Computed values

formula  symmetry  theory  spin wave stiffness [meV Å²]  exchange stiffness [pJ/m]
calcium ferrite-type NaTi₂O₄  -  DFT-r2SCAN  214  1.2
intermetallic CaNi₄Ag  No. 216  DFT-r2SCAN  412  3.7
potassium silver palladium fluoride (K₂AgPdF₆)  No. 225  DFT-r2SCAN  1750  4.4
calcium silver iridium fluoride (CaAg₂IrF₈)  No. 10  DFT-r2SCAN  217  0.52
DyFe2Ge2  I4/mmm  DFT-r2SCAN  479  12
cesium rubidium cadmium fluoride (Cs₂RbCdF₆)  No. 225  DFT-r2SCAN  782  1.5
silver bismuth fluoride (Ag₄BiF₁₀)  No. 87  DFT-r2SCAN  251  1.5
strontium bismuth oxide (Sr₃BiO₆)  No. 148  DFT-r2SCAN  591  1.4